| formula | system | method | remark | ΔE$_B$(In 3d) with respect to the pristine-film In average [eV] |
|---|---|---|---|---|
| a-InGaZnO$_4$ | In atom (neighbours O at 2.03, 2.10, 2.15, 2.40 and 2.53 Å; H at 1.92 Å; nearest metal Zn at 3.00 Å; 1.92 Å from the defect) at interstitial H (charge -1; as H on metal; nearest metals In at 1.9 Å, In at 2.0 Å, Zn at 3.3 Å, Zn at 3.3 Å and Ga at 3.3 Å) | r2SCAN ΔSCF | not checked against measurements; a learned potential made the glass; usually not the lowest form at this charge; without the cell's charged background, about 0.2 eV higher per unit of positive charge | -0.33 |